DFT results

compound, space group, system, theory, IP [eV]
PbTeO3, P41, "(110) surface, ending in half a plane of Pb2Te2 over O, from the bulk band edges", r²SCAN, 5.37
monoclinic PbBiVO₅, C2/m, "(111̄)-oriented surface, terminated by Pb over O, from the bulk band edges", r²SCAN, 5.67
orthorhombic lanthanum disulphide, Pnma, "(100)-oriented surface, terminated by S over LaS, from the bulk band edges", HSE06, 5.65
Co4SnS8, F-43m, "(100) surface, ending in 2 S over 2 Co, from the bulk band edges", HSE06, 6.36
orthorhombic SrSc₂Se₄, Pnma, "(001)-oriented surface, terminated by Se over Sr, from the bulk band edges", r2SCAN+rVV10, 5.45
orthorhombic ordered Cd₀.₅Zn₀.₅Se, Pnma, "(015)-oriented surface, terminated by Zn over Se, from the bulk band edges", HSE06, 5.69
LaInWO6, P-31c, "(10-12) surface, ending in O over 2 O, from the bulk band edges", HSE06, 7.90
monoclinic AgAlSeS, Cc, "(110)-oriented surface, terminated by Se over Al, from the bulk band edges", HSE06, 6.63